Calculated properties

a-InZnO (In:Zn = 2:1), O atom (bonded to 3 In; 3.57 Å from the defect) at an O vacancy holding two H (charge +2; as one H on metal and a hydroxyl; the missing O was bonded to 3 In and 1 Zn; nearest metals In at 2.1 Å, In at 2.1 Å, In at 2.6 Å, Zn at 2.9 Å and In at 3.2 Å)
functional: DFT-r2SCAN
remark: not checked against measurements; a learned potential made the glass; without the cell's charged background, about 0.2 eV higher per unit of positive charge; with the core hole its sign may differ
initial-state ΔBE(O 1s) vs. the O mean in the defect-free film: -0.03 eV
initial-state contribution to the O 1s binding energy shift, referenced to the same atom with no defect present: 0.03 eV

a-InGaO (In:Ga = 1:5), O atom (bonded to 3 Ga; 3.02 Å from the defect) at an O vacancy (charge 0; the missing O was bonded to 3 Ga; nearest metals Ga at 1.4 Å, Ga at 1.6 Å, Ga at 2.8 Å, Ga at 3.2 Å and Ga at 3.4 Å)
functional: DFT-r2SCAN
remark: not checked against measurements; a learned potential made the glass; with the core hole its sign may differ
initial-state ΔBE(O 1s) vs. the O mean in the defect-free film: 0.47 eV
initial-state contribution to the O 1s binding energy shift, referenced to the same atom with no defect present: 0.06 eV

a-InGaO (In:Ga = 3:1), O atom (bonded to 3 In; 2.82 Å from the defect) at interstitial H (charge -1; as a hydroxyl; nearest metals In at 2.5 Å, In at 2.5 Å, In at 2.6 Å, In at 2.8 Å and In at 3.2 Å)
functional: DFT-r2SCAN
remark: not checked against measurements; a learned potential made the glass; metals trap two of the electrons, and in HSE06 such forms are almost never as stable as charge +1; includes a lasting rearrangement of the glass; without the cell's charged background, about 0.2 eV higher per unit of positive charge; with the core hole its sign may differ
initial-state ΔBE(O 1s) vs. the O mean in the defect-free film: -0.51 eV
initial-state contribution to the O 1s binding energy shift, referenced to the same atom with no defect present: -0.06 eV

In-Ga-Zn oxide (amorphous, 3:2:1 metal atomic ratio), O atom (bonded to 4 In; to 3 In without the defect; 3.58 Å from the defect) at an O vacancy (charge +2; the missing O was bonded to 2 In, 1 Ga and 1 Zn; nearest metals Ga at 2.0 Å, In at 2.1 Å, Zn at 2.2 Å, In at 2.2 Å and In at 3.4 Å)
functional: DFT-r2SCAN
remark: not checked against measurements; a learned potential made the glass; without the cell's charged background, about 0.2 eV higher per unit of positive charge; with the core hole its sign may differ
initial-state ΔBE(O 1s) vs. the O mean in the defect-free film: 0.12 eV
initial-state contribution to the O 1s binding energy shift, referenced to the same atom with no defect present: 0.24 eV

a-GaZnO (Ga:Zn = 1:5), O atom (bonded to 4 Zn; 2.76 Å from the defect) at interstitial H (charge -1; as H on metal; nearest metals Zn at 1.7 Å, Zn at 1.7 Å, Zn at 2.2 Å, Zn at 2.8 Å and Zn at 3.4 Å)
functional: DFT-r2SCAN
remark: not checked against measurements; a learned potential made the glass; usually not the lowest form at this charge; without the cell's charged background, about 0.2 eV higher per unit of positive charge; with the core hole its sign may differ
initial-state ΔBE(O 1s) vs. the O mean in the defect-free film: -0.44 eV
initial-state contribution to the O 1s binding energy shift, referenced to the same atom with no defect present: -0.34 eV

amorphous Ga-Zn oxide (Ga:Zn = 2:1), O atom (bonded to 2 Ga and 1 Zn; 3.19 Å from the defect) at interstitial H (charge +1; as a hydroxyl; nearest metals Ga at 2.4 Å, Zn at 2.5 Å, Ga at 2.5 Å, Ga at 2.6 Å and Zn at 3.3 Å)
functional: DFT-r2SCAN
remark: not checked against measurements; a learned potential made the glass; without the cell's charged background, about 0.2 eV higher per unit of positive charge; with the core hole its sign may differ
initial-state ΔBE(O 1s) vs. the O mean in the defect-free film: 0.45 eV
initial-state contribution to the O 1s binding energy shift, referenced to the same atom with no defect present: 0.10 eV

In-Ga-Zn oxide (amorphous, 1:2:1 metal atomic ratio), O atom (bonded to 2 In and 1 Ga; 2.97 Å from the defect) at an O vacancy (charge 0; the missing O was bonded to 1 In and 2 Ga; nearest metals Ga at 1.5 Å, Ga at 1.8 Å, In at 2.9 Å, In at 2.9 Å and Zn at 3.2 Å)
functional: DFT-r2SCAN
remark: not checked against measurements; a learned potential made the glass; with the core hole its sign may differ
initial-state ΔBE(O 1s) vs. the O mean in the defect-free film: -0.21 eV
initial-state contribution to the O 1s binding energy shift, referenced to the same atom with no defect present: 0.01 eV

amorphous Ga-Zn oxide (Ga:Zn = 5:1), O atom (bonded to 3 Ga; 2.73 Å from the defect) at an O vacancy holding one H (charge +1; as H on metal; the missing O was bonded to 2 Ga and 1 Zn; nearest metals Ga at 1.7 Å, Zn at 2.0 Å, Ga at 2.5 Å, Ga at 2.8 Å and Ga at 3.2 Å)
functional: DFT-r2SCAN
remark: not checked against measurements; a learned potential made the glass; without the cell's charged background, about 0.2 eV higher per unit of positive charge; with the core hole its sign may differ
initial-state ΔBE(O 1s) vs. the O mean in the defect-free film: 0.30 eV
initial-state contribution to the O 1s binding energy shift, referenced to the same atom with no defect present: 0.07 eV

amorphous In-Zn oxide (In:Zn = 1:3), O atom (bonded to 2 In and 2 Zn; to 3 In and 1 Zn without the defect; 2.17 Å from the defect) at an O vacancy with one H 3.4 Å away (charge -1; as H on metal; the missing O was bonded to 3 In and 1 Zn; the metals nearest to the vacant site are In at 1.7 Å, Zn at 2.0 Å, Zn at 2.2 Å, Zn at 2.7 Å and Zn at 3.0 Å)
functional: DFT-r2SCAN
remark: not checked against measurements; a learned potential made the glass; it may ionize in a larger cell; metals trap two of the electrons, and in HSE06 such forms are almost never as stable as charge +1; without the cell's charged background, about 0.2 eV higher per unit of positive charge; with the core hole its sign may differ
initial-state ΔBE(O 1s) vs. the O mean in the defect-free film: 0.11 eV
initial-state contribution to the O 1s binding energy shift, referenced to the same atom with no defect present: 0.24 eV

amorphous InGaZnO4 (cooled at 3 K/ps), O atom (bonded to 2 In and 2 Zn; to 2 In and 1 Zn without the defect; 3.86 Å from the defect) at interstitial H (charge -1; as a hydroxyl; nearest metals Zn at 2.5 Å, In at 2.5 Å, Zn at 2.5 Å, In at 2.6 Å and Zn at 2.6 Å)
functional: DFT-r2SCAN
remark: not checked against measurements; a learned potential made the glass; it may ionize in a larger cell; metals trap two of the electrons, and in HSE06 such forms are almost never as stable as charge +1; includes a lasting rearrangement of the glass; without the cell's charged background, about 0.2 eV higher per unit of positive charge; with the core hole its sign may differ
initial-state ΔBE(O 1s) vs. the O mean in the defect-free film: -0.30 eV
initial-state contribution to the O 1s binding energy shift, referenced to the same atom with no defect present: 0.10 eV

amorphous Ga-Zn oxide (Ga:Zn = 1:2), O atom (neighbours Ga at 1.85 Å (which has 4 O), Zn at 1.94 Å (4 O), Zn at 1.94 Å (4 O), Zn at 2.32 Å (3 O); 2.58 Å from the defect) at an O vacancy holding one H (charge -1; as H on metal; the missing O was bonded to 1 Ga and 2 Zn; nearest metals Zn at 1.5 Å, Ga at 1.6 Å, Zn at 1.9 Å, Ga at 3.2 Å and Zn at 3.2 Å)
functional: DFT-r2SCAN
remark: not checked against measurements; a learned potential made the glass; metals trap two of the electrons, and in HSE06 such forms are almost never as stable as charge +1; without the cell's charged background, about 0.2 eV higher per unit of positive charge; with the core hole its sign may differ
initial-state ΔBE(O 1s) vs. the O mean in the defect-free film: 0.00 eV
initial-state contribution to the O 1s binding energy shift, referenced to the same atom with no defect present: -0.44 eV

amorphous In₂O₃, O atom (bonded to 3 In; 2.05 Å from the defect) at interstitial H (charge +1; as a hydroxyl; nearest metals In at 2.6 Å, In at 2.7 Å, In at 3.1 Å, In at 3.3 Å and In at 3.4 Å)
functional: DFT-r2SCAN
remark: not checked against measurements; a learned potential made the glass; includes a lasting rearrangement of the glass; without the cell's charged background, about 0.2 eV higher per unit of positive charge; with the core hole its sign may differ
initial-state ΔBE(O 1s) vs. the O mean in the defect-free film: 0.12 eV
initial-state contribution to the O 1s binding energy shift, referenced to the same atom with no defect present: -0.10 eV

amorphous In-Ga-Zn oxide (In:Ga:Zn = 3:1:1), O atom (bonded to 3 In and 1 Ga; to 2 In and 1 Ga without the defect; 2.64 Å from the defect) at interstitial H (charge -1; as H on metal; nearest metals In at 1.9 Å, In at 2.0 Å, Zn at 2.7 Å, Ga at 2.9 Å and In at 3.4 Å)
functional: DFT-r2SCAN
remark: not checked against measurements; a learned potential made the glass; usually not the lowest form at this charge; without the cell's charged background, about 0.2 eV higher per unit of positive charge; with the core hole its sign may differ
initial-state ΔBE(O 1s) vs. the O mean in the defect-free film: -0.06 eV
initial-state contribution to the O 1s binding energy shift, referenced to the same atom with no defect present: 0.13 eV

amorphous In-Ga oxide (In:Ga = 2:1), O atom (bonded to 2 In and 1 Ga; 2.98 Å from the defect) at an O vacancy holding two H (charge 0; as two H on metals; the missing O was bonded to 4 In; nearest metals In at 2.2 Å, In at 2.2 Å, In at 2.3 Å, In at 2.4 Å and Ga at 3.7 Å)
functional: DFT-r2SCAN
remark: not checked against measurements; a learned potential made the glass; with the core hole its sign may differ
initial-state ΔBE(O 1s) vs. the O mean in the defect-free film: -0.15 eV
initial-state contribution to the O 1s binding energy shift, referenced to the same atom with no defect present: 0.06 eV

amorphous Ga₂O₃, O atom (bonded to 3 Ga; 2.77 Å from the defect) (the higher in shift of 2 such) at interstitial H (charge -1; as H on metal; nearest metals Ga at 1.6 Å, Ga at 2.5 Å, Ga at 3.0 Å, Ga at 3.2 Å and Ga at 3.3 Å)
functional: DFT-r2SCAN
remark: not checked against measurements; a learned potential made the glass; usually not the lowest form at this charge; includes a lasting rearrangement of the glass; without the cell's charged background, about 0.2 eV higher per unit of positive charge; with the core hole its sign may differ
initial-state ΔBE(O 1s) vs. the O mean in the defect-free film: 0.97 eV
initial-state contribution to the O 1s binding energy shift, referenced to the same atom with no defect present: 0.51 eV

a-InGaO (In:Ga = 1:2), O atom (bonded to 3 In and 1 Ga; 2.73 Å from the defect) at an O vacancy holding one H (charge +1; as H on metal; the missing O was bonded to 1 In and 2 Ga; nearest metals Ga at 1.7 Å, In at 2.0 Å, Ga at 2.6 Å, Ga at 3.3 Å and In at 3.4 Å)
functional: DFT-r2SCAN
remark: not checked against measurements; a learned potential made the glass; without the cell's charged background, about 0.2 eV higher per unit of positive charge; with the core hole its sign may differ
initial-state ΔBE(O 1s) vs. the O mean in the defect-free film: -0.09 eV
initial-state contribution to the O 1s binding energy shift, referenced to the same atom with no defect present: 0.07 eV

In-Ga-Zn oxide (amorphous, 2:3:1 metal atomic ratio), O atom (bonded to 2 Ga and 1 Zn; to 2 Ga and 2 Zn without the defect; 1.77 Å from the defect) at an O vacancy (charge 0; the missing O was bonded to 2 Ga and 1 Zn; nearest metals Ga at 0.9 Å, Ga at 2.0 Å, Zn at 2.2 Å, Zn at 2.9 Å and Ga at 3.2 Å)
functional: DFT-r2SCAN
remark: not checked against measurements; a learned potential made the glass; includes a lasting rearrangement of the glass; with the core hole its sign may differ
initial-state ΔBE(O 1s) vs. the O mean in the defect-free film: 0.77 eV
initial-state contribution to the O 1s binding energy shift, referenced to the same atom with no defect present: 0.50 eV

amorphous In-Ga-Zn oxide (In:Ga:Zn = 4:1:1), O atom (bonded to 3 In; 3.38 Å from the defect) at an O vacancy (charge 0; the missing O was bonded to 3 In; nearest metals In at 1.5 Å, In at 2.3 Å, In at 2.8 Å, In at 3.8 Å and In at 3.9 Å)
functional: DFT-r2SCAN
remark: not checked against measurements; a learned potential made the glass; includes a lasting rearrangement of the glass; with the core hole its sign may differ
initial-state ΔBE(O 1s) vs. the O mean in the defect-free film: -0.66 eV
initial-state contribution to the O 1s binding energy shift, referenced to the same atom with no defect present: -0.10 eV

In-Ga-Zn oxide (amorphous, 1:4:1 metal atomic ratio), O atom (bonded to 1 In and 2 Ga; to 1 In and 3 Ga without the defect; 3.19 Å from the defect) at an O vacancy (charge 0; the missing O was bonded to 1 In, 1 Ga and 1 Zn; nearest metals Ga at 1.5 Å, In at 1.6 Å, Zn at 2.2 Å, Ga at 3.3 Å and Ga at 3.6 Å)
functional: DFT-r2SCAN
remark: not checked against measurements; a learned potential made the glass; with the core hole its sign may differ
initial-state ΔBE(O 1s) vs. the O mean in the defect-free film: 0.19 eV
initial-state contribution to the O 1s binding energy shift, referenced to the same atom with no defect present: -0.01 eV

a-GaZnO (Ga:Zn = 1:1), O atom (bonded to 3 Ga; 3.00 Å from the defect) at an O vacancy holding one H (charge -1; as H on metal; the missing O was bonded to 2 Ga and 1 Zn; nearest metals Ga at 1.8 Å, Ga at 1.8 Å, Zn at 2.4 Å, Zn at 3.0 Å and Zn at 3.3 Å)
functional: DFT-r2SCAN
remark: not checked against measurements; a learned potential made the glass; metals trap two of the electrons; without the cell's charged background, about 0.2 eV higher per unit of positive charge; with the core hole its sign may differ
initial-state ΔBE(O 1s) vs. the O mean in the defect-free film: -0.30 eV
initial-state contribution to the O 1s binding energy shift, referenced to the same atom with no defect present: -0.46 eV

a-InZnO (In:Zn = 1:5), O atom (bonded to 2 In and 1 Zn; 3.48 Å from the defect) at interstitial H (charge +1; as a hydroxyl; nearest metals Zn at 2.3 Å, Zn at 2.4 Å, In at 2.5 Å, In at 2.7 Å and Zn at 2.9 Å)
functional: DFT-r2SCAN
remark: not checked against measurements; a learned potential made the glass; without the cell's charged background, about 0.2 eV higher per unit of positive charge; with the core hole its sign may differ
initial-state ΔBE(O 1s) vs. the O mean in the defect-free film: -0.45 eV
initial-state contribution to the O 1s binding energy shift, referenced to the same atom with no defect present: 0.01 eV

In-Ga-Zn oxide (amorphous, 2:1:2 metal atomic ratio), O atom (of a hydroxyl; neighbours Ga at 1.82 Å (which has 4 O), Zn at 1.99 Å (4 O); H at 1.000 Å; 1.0 Å from the defect) at interstitial H (charge -1; as a hydroxyl; nearest metals Ga at 2.3 Å, Zn at 2.4 Å, In at 2.9 Å, Zn at 3.1 Å and In at 3.3 Å)
functional: DFT-r2SCAN
remark: not checked against measurements; a learned potential made the glass; the structure isn't a minimum in HSE06; metals trap two of the electrons, and in HSE06 such forms are almost never as stable as charge +1; includes a lasting rearrangement of the glass; without the cell's charged background, about 0.2 eV higher per unit of positive charge; with the core hole its sign may differ
initial-state ΔBE(O 1s) vs. the O mean in the defect-free film: 0.32 eV
initial-state contribution to the O 1s binding energy shift, referenced to the same atom with no defect present: 0.71 eV

In-Ga-Zn oxide (amorphous, 1:1:4 metal atomic ratio), O atom (bonded to 1 In and 2 Zn; to 1 In and 3 Zn without the defect; 2.67 Å from the defect) at an O vacancy holding one H (charge +1; as H on metal; the missing O was bonded to 1 In and 3 Zn; nearest metals Zn at 1.8 Å, Zn at 1.8 Å, Zn at 2.0 Å, In at 2.4 Å and Ga at 3.6 Å)
functional: DFT-r2SCAN
remark: not checked against measurements; a learned potential made the glass; without the cell's charged background, about 0.2 eV higher per unit of positive charge; with the core hole its sign may differ
initial-state ΔBE(O 1s) vs. the O mean in the defect-free film: -0.05 eV
initial-state contribution to the O 1s binding energy shift, referenced to the same atom with no defect present: -0.25 eV

amorphous In-Ga-Zn oxide (In:Ga:Zn = 10:1:1), O atom (bonded to 3 In and 1 Zn; 2.43 Å from the defect) at interstitial H (charge -1; as a hydroxyl; nearest metals In at 2.3 Å, Zn at 2.4 Å, In at 2.5 Å, In at 2.7 Å and In at 2.9 Å)
functional: DFT-r2SCAN
remark: not checked against measurements; a learned potential made the glass; it may ionize in a larger cell; metals trap two of the electrons, and in HSE06 such forms are almost never as stable as charge +1; includes a lasting rearrangement of the glass; without the cell's charged background, about 0.2 eV higher per unit of positive charge; with the core hole its sign may differ
initial-state ΔBE(O 1s) vs. the O mean in the defect-free film: 0.27 eV
initial-state contribution to the O 1s binding energy shift, referenced to the same atom with no defect present: -0.18 eV

In-Ga-Zn oxide (amorphous, 1:3:2 metal atomic ratio), interstitial H (charge -1; with two electrons trapped on metals)
functional: DFT-r2SCAN
remark: not checked against measurements; a learned potential made the glass; without the cell's charged background, about 0.2 eV higher per unit of positive charge; with the core hole its sign may differ; some sites may ionize in a larger cell; some sites include a lasting rearrangement of the glass; most sites are probably less stable than at charge +1
initial-state O 1s BE shift (avg. over non-OH O within 4 Å of the defect vs. same atoms without it, avg. of 33 sites): -0.05 eV
lowest of 33 per-site averages of the initial-state O 1s XPS binding energy shift for non-hydroxyl oxygen within 4 Å of the defect, with respect to the same atoms in its absence: -0.24 eV
initial-state O 1s core-electron binding energy shift (ΔCEBE) from the same atoms in the defect-free host, averaged over non-hydroxyl O within 4 Å of the defect, maximum of 33 sites sampled: 0.16 eV

In-Ga-Zn oxide (amorphous, 2:1:3 metal atomic ratio), O atom (bonded to 2 In and 2 Zn; 2.79 Å from the defect) at an O vacancy (charge +2; the missing O was bonded to 2 Ga and 2 Zn; nearest metals Ga at 1.9 Å, Zn at 2.4 Å, Ga at 2.4 Å, Zn at 2.5 Å and Zn at 3.6 Å)
functional: DFT-r2SCAN
remark: not checked against measurements; a learned potential made the glass; includes a lasting rearrangement of the glass; without the cell's charged background, about 0.2 eV higher per unit of positive charge; with the core hole its sign may differ
initial-state ΔBE(O 1s) vs. the O mean in the defect-free film: -0.07 eV
initial-state contribution to the O 1s binding energy shift, referenced to the same atom with no defect present: 0.05 eV

a-InZnO (In:Zn = 1:2), O atom (bonded to 1 In and 3 Zn; 3.82 Å from the defect) at an O vacancy (charge +2; the missing O was bonded to 2 In and 2 Zn; nearest metals Zn at 2.2 Å, Zn at 2.7 Å, In at 2.8 Å, In at 3.0 Å and Zn at 3.1 Å)
functional: DFT-r2SCAN
remark: not checked against measurements; a learned potential made the glass; without the cell's charged background, about 0.2 eV higher per unit of positive charge; with the core hole its sign may differ
initial-state ΔBE(O 1s) vs. the O mean in the defect-free film: 0.32 eV
initial-state contribution to the O 1s binding energy shift, referenced to the same atom with no defect present: 0.06 eV

amorphous In-Zn oxide (In:Zn = 5:1), O atom (bonded to 4 In; 3.95 Å from the defect) at an O vacancy (charge +2; the missing O was bonded to 4 In; nearest metals In at 2.4 Å, In at 2.4 Å, In at 2.6 Å, In at 2.7 Å and In at 3.6 Å)
functional: DFT-r2SCAN
remark: not checked against measurements; a learned potential made the glass; without the cell's charged background, about 0.2 eV higher per unit of positive charge; with the core hole its sign may differ
initial-state ΔBE(O 1s) vs. the O mean in the defect-free film: -0.01 eV
initial-state contribution to the O 1s binding energy shift, referenced to the same atom with no defect present: -0.08 eV